Computed values

According to OFR2, a neutral Fe-on-Ni antisite in Sr2FeNiO6 (Fm-3m) (40-atom cell) (remark: doubtful) has a near-Fermi-level density of states (DOS, window half-width ≈ 0.4 eV) of 0.361 states/eV per atom, a spin polarisation near the Fermi level of -19.80 % and a total spin magnetic moment of the cell of 20.19 μB. According to DFT-HSE06, Bi substituting for Sb in A15 V3Sb (Pm-3n) (1 in 8) has a near-Fermi-level density of states (DOS, window half-width ≈ 0.4 eV) of 0.345 states/eV per atom. According to DFT-HSE06, Co substituting for Ru in SrRuIr2Ga4 (R-3m) (1 in 4) has a near-Fermi-level density of states (DOS, window half-width ≈ 0.4 eV) of 0.250 states/eV per atom. According to HSE12s, a neutral Ga-on-Ir antisite (site 1 of 3) in Ir5GaAl4 (P4/mmm) (40-atom cell) has a near-Fermi-level density of states (DOS, window half-width ≈ 0.4 eV) of 0.251 states/eV per atom. According to r2SCAN-L, a neutral Bi interstitial in Y6PdBi2 (P31m) (27-atom cell) (remark: doubtful: a label or description may not fit the structure that was computed) has a near-Fermi-level density of states (DOS, window half-width ≈ 0.4 eV) of 1.077 states/eV per atom. At the DFT-r2SCAN level, Ca3PtZn3 (#2) shows a near-Fermi-level density of states (DOS, window half-width ≈ 0.4 eV) of 0.562 states/eV per atom. According to WC, Ta2TiC3 (Pmmm) has a near-Fermi-level density of states (DOS, window half-width ≈ 0.4 eV) of 0.314 states/eV per atom. According to BEEF-vdW, FeNiSe4 (P21/c) has a near-Fermi-level density of states (DOS, window half-width ≈ 0.4 eV) of 0.632 states/eV per atom, a spin polarisation near the Fermi level of -0.22 % and a maximum atom-resolved spin moment of 0.265 μB. According to DFT-PBEsol, a substitutional Se impurity at the Sb site (site 1 of 2) in In3GaSb4 (#5) (1 in 12) has a near-Fermi-level density of states (DOS, window half-width ≈ 0.4 eV) of 0.412 states/eV per atom. According to SCAN, Zr4CO (#10) has a near-Fermi-level density of states (DOS, window half-width ≈ 0.4 eV) of 0.733 states/eV per atom. According to optB88-vdW, MgHfPt2As2 (#122) has a near-Fermi-level density of states (DOS, window half-width ≈ 0.4 eV) of 0.095 states/eV per atom. According to DFT-PBEsol, a substitutional Ru impurity at the Al site in D0c Pt3Al (1 in 8) has a near-Fermi-level density of states (DOS, window half-width ≈ 0.4 eV) of 0.712 states/eV per atom, a spin polarisation near the Fermi level of 4.18 %, a total spin magnetic moment of the cell of 3.201 μB and a maximum atom-resolved spin moment of 1.640 μB. At the HSE12s level, Pd3CuGa2 (C2/c) shows a near-Fermi-level density of states (DOS, window half-width ≈ 0.4 eV) of 0.214 states/eV per atom. At the EV93 level, a neutral Pt vacancy defect (site 1 of 3) in Pt5NiGe4 (#38) (30-atom cell) shows a near-Fermi-level density of states (DOS, window half-width ≈ 0.4 eV) of 0.397 states/eV per atom. According to DFT (LDA), RuCo2NiAl4 (P4/mmm) has a near-Fermi-level density of states (DOS, window half-width ≈ 0.4 eV) of 0.493 states/eV per atom. According to rev-vdW-DF2, La2Pd4GeAs3 (P-4m2) has a near-Fermi-level density of states (DOS, window half-width ≈ 0.4 eV) of 0.417 states/eV per atom. According to SCAN, Ba2IrGaN (#123) (remark: doubtful: the cell's symmetry or starting geometry may have kept it from a lower structure) has a near-Fermi-level density of states (DOS, window half-width ≈ 0.4 eV) of 0.568 states/eV per atom. At the DFT-PBEsol level, a sheet of Ti2MnTe6 shows a near-Fermi-level density of states (DOS, window half-width ≈ 0.4 eV) of 0.533 states/eV per atom, a spin polarisation near the Fermi level of -17.15 % and a maximum atom-resolved spin moment of 2.714 μB. According to DFT-HSE06, a neutral Ga vacancy defect (site 4 of 6) in Ga6N5Sb (#6) (24-atom cell) has a near-Fermi-level density of states (DOS, window half-width ≈ 0.4 eV) of 0.242 states/eV per atom. At the r2SCAN+SOC level, a substitutional Au impurity at the Mg site (14-fold site) in BaMg6Al2 (#123) (4.17% Au) shows a near-Fermi-level density of states (DOS, window half-width ≈ 0.4 eV) of 0.398 states/eV per atom. At the BEEF-vdW level, a substitutional Ba impurity at the Sr site in SrLa2Ag (#99) (1 in 8) shows a near-Fermi-level density of states (DOS, window half-width ≈ 0.4 eV) of 1.305 states/eV per atom. According to rev-vdW-DF2, a neutral Al antisite on the Ca site in Ca2Rh3Al (#166) (24-atom cell) has a near-Fermi-level density of states (DOS, window half-width ≈ 0.4 eV) of 0.658 states/eV per atom. According to DFT-r2SCAN, a neutral F interstitial in GeSi7C7Sn (Pmm2) (32-atom cell) has a near-Fermi-level density of states (DOS, window half-width ≈ 0.4 eV) of 0.051 states/eV per atom. At the HISS level, HfTa3 (#123) shows a near-Fermi-level density of states (DOS, window half-width ≈ 0.4 eV) of 1.188 states/eV per atom and a mixing enthalpy (reference states: Ta and Hf, both in space group Im-3m) of 109.9 meV per atom.